an antiparallel bilayer of HfS2 with its upper layer shifted 1/6 of the cell's long diagonal from AbC CbA stacking, at -2% biaxial strain, sites lettered from the bottom, anions in capitals, AbC AcB is at 1/3; r2SCAN+rVV10 (remark: not checked against measurements); relative stacking energy (AbC AcB set to zero) 36.15 meV per unit cell; perpendicular distance between facing atomic planes of neighbouring layers 3.347 Å; potential step (top vacuum minus bottom vacuum) 11.2 mV